First-principles data

Q: What does HSE06 give for KNaAlGaTe$_4$ (I222) (remark: doubtful: it includes the strain energy of another functional's geometry)?
A: The energy of mixing from KNaAl2Te4 and KNaGa2Te4 in the I422 structure is 0.711 meV/atom.